Simulation summary

[LAK on r²SCAN+rVV10 geometries] 2H polytype of MoS₂ (P63/mmc) with arsenic replacing 6.25% of the sulfur (2.3×10²¹ dopant atoms per cm³), neutral dopants periodically arranged in the layered bulk, cell fixed to the undoped r2SCAN+rVV10 one, spin-orbit interaction omitted (remark: not checked against measurements): Fermi level below the valence band edge (undoped host with as many holes in rigid bands) = 0.719 eV, density of states at the Fermi level (undoped host with as many holes in rigid bands) = 8e+21 per eV per cm³
[HSE06-D3(BJ)//r²SCAN+rVV10] AlN(10-10), with one OH on each top Al and one H on each top N, reaction O-H* + Hf(NMe2)4 → O-Hf(NMe2)3* + HNMe2 (first ligand exchange), 0.93 nm² cell (remark: r2SCAN+rVV10 missed its lab check on barriers; no saddle was found; the barrier from the intact adsorbed state is unknown): overall barrier (largest rise from any state to a later one, desorption included) = 1.07 eV
[r2SCAN meta-GGA] Si (Fd3̄m), Co interstitial at the (111) coherent twin boundary, defect charge of +1: magnetic moment of Co (on the lowest site in the fault) = 1.62 μB, magnetic moment of Co (far from the fault) = 1.61 μB
[r²SCAN+rVV10//rev-vdW-DF2] the reaction chd* → cyclo[CH2CHCHCHCHCH]* + H* on Si-terminated C54-TiSi2(111), chd: 1,3-cyclohexadiene (remark: the same calculation in rev-vdW-DF2 missed its lab check): activation barrier from the adsorbed reactant = 0.77 eV, energy of the transition state relative to the gas-phase reactant = -0.14 eV
[ωB97X-D3(BJ)] gaseous GeI2⁺, doublet, cation of: diiodogermylene: Hirshfeld charge on the Ge atom = 0.50 e, Hirshfeld charge on each I atom = 0.25 e, Hirshfeld spin population on the Ge atom = 0.45, Hirshfeld spin population on each I atom = 0.27
[PBEsol ΔSCF on r²SCAN+rVV10 geometries] amorphous SiO₂ surface with OH at an areal density of 4.1 nm⁻², C atom (in C16H41HfN4; bonded to 2 H, N and C; C-N 1.45 Å, C-C 1.52 Å; one of 5 alike) of reacted Hf(NEt2)4 (turned into C16H41HfN4 (with H from the slab, on O)), adsorbate coverage of 0.34 per nm² (remark: its lab check passed, but had no case like this; one small patch, and a learned potential made the glass; the surface is metastable, as it has a lower form; other products may be lower): core-level C 1s binding energy (from the vacuum level of the adsorbate-free surface, calibrated to one measured line) = 290.62 eV
[ωB97X-D3(BJ)] gaseous SiCl3(NCO), name: trichloro(isocyanato)silane: Hirshfeld charge on the Si atom = 0.42 e, Hirshfeld charge on each Cl atom = -0.09 e, Hirshfeld charge on the isocyanato ligand = -0.16 e
[HSE06 hybrid DFT] α-Al2O3 (R-3c), vacancy of O, charge -1, spin 1/2, about C1 symmetry, nucleus: Al with 5 O at 1.83 to 2.05 Å, 3.61 Å from the atom with the most spin (remark: this charge is never the stable one; the isotropic part lacks core polarization): principal ²⁷Al hyperfine value (smallest in size) = 507 MHz, principal ²⁷Al hyperfine value (middle in size) = 507 MHz, principal ²⁷Al hyperfine value (largest in size) = 574 MHz
[ωB97M-V//ωB97X-D3(BJ)] gaseous BCl3(thf), name: trichloro(tetrahydrofuran)boron: C 2p share of the extra electron's orbital in the rearranged anion = 86 %, H 1s share of the extra electron's orbital in the rearranged anion = 5 %, O 2p share of the extra electron's orbital in the rearranged anion = 5 %, root-mean-square radius of the extra electron's orbital in the rearranged anion = 1.7 Å
[DD-r²SCAN] baddeleyite-type HfO₂, Ru atom occupying a Hf lattice site (Ru_Hf), spin-polarized, total moment 2 μB at charge state +2 and 3 μB at charge state +1 (remark: a lower electronic state was found; from an extrapolated curve; such values missed their lab check): relaxation energy (charge +2, from the geometry of charge +1) = 1.12 eV, Huang Rhys factor (charge +2, from the geometry of charge +1) = 30
[harmonic transition-state theory on r²SCAN+rVV10//rev-vdW-DF2] HCHO* decomposition to CH₂* + O* over Ru(0001) in the presence of coadsorbed ethylcyclopentadienyl (EtCp) at 1.9 nm⁻², in-plane cell area 1.59 nm² (remark: the same calculation in rev-vdW-DF2 missed its lab check on clean surfaces' barriers): log10 of the forward rate constant in s⁻¹ (200 °C) = 4.0, log10 of the forward rate constant in s⁻¹ (300 °C) = 5.6, log10 of the forward rate constant in s⁻¹ (400 °C) = 6.8, log10 of the backward rate constant in s⁻¹ (300 °C, per site at unit coverages) = -5.9
[DFT-LDA] antipolar Pbca polymorph of HfO₂ containing 3.12% gadolinium in its cation sublattice and 1.56% fluorine in its anion sublattice, zero stress, one Hf₃₁GdO₆₃F special quasirandom structure (SQS) (remark: not checked against measurements): shortest edge of the pseudocubic cell = 4.962 Å, middle edge of the pseudocubic cell = 5.016 Å, longest edge of the pseudocubic cell = 5.186 Å
[ωB97M-V/SMD//B3LYP-D4 with no outer waters] aqueous [TiO(H2PO4)(H2O)4]⁺, distorted octahedral, singlet, ligand bound by 1 phosphoryl O, protonated at phosphoryl O ×2; ligand, in any protonation state: phosphate: intrinsic atomic orbital charge on Ti = 1.44 e, intrinsic atomic orbital charge on the H2PO4 ligand = -0.64 e, mean intrinsic atomic orbital charge per water ligand = 0.19 e, intrinsic atomic orbital charge on the oxo ligand = -0.57 e, intrinsic atomic orbital charge on the most positive H = 0.456 e
[ωB97M-V//ωB97X-D3(BJ)] gas-phase dissociative ionization e⁻ + SnH3(OSiMe3) → SnH3 + OSiMe3⁺ (rearranged) + 2 e⁻ (remark: not checked against measurements): thermochemical threshold energy at 0 K = 9.97 eV
[rev-vdW-DF2//r²SCAN+rVV10] amorphous Si₃N₄ with surface densities of 4.3 NH₂ and 4.3 NH per nm², reaction N-H* + Ti(NMe2)4 → N-Ti(NMe2)3* + HNMe2 (Ti(NMe2)4 = tetrakis(dimethylamido)titanium) at a full inhibitor layer of acetylacetone (enol) (bound by Hacac + NH2* → C5H7O2* + NH3; 3.4 per nm²), less one molecule per cell,, A = 1.16 nm² per cell (remark: not checked against measurements; a higher saddle may lie on the way; from a constrained structure, not a true saddle; its edge-sharing tetrahedra may be unusually reactive; one patch of a glass that a learned potential made; the slab has a lower form): transition-state energy (relative to the separated reactants) = 2.28 eV, activation barrier (from the adsorbed state) = 2.78 eV, shift of the transition-state energy by the inhibitor (inhibited less uninhibited surface, each at its best site) = 2.55 eV
[HSE06 on r²SCAN geometries] SiC (P6₃mc), substitutional C on the Si site at the (4,2) single Shockley stacking fault on the (0001) plane, 6H polytype, Zhdanov notation read towards the Si face, charge state 0 (remark: not checked against measurements): segregation energy (on the site nearest the fault plane, negative if bound) = 0.030 eV, segregation energy (on the lowest site near the fault, negative if bound) = 0.009 eV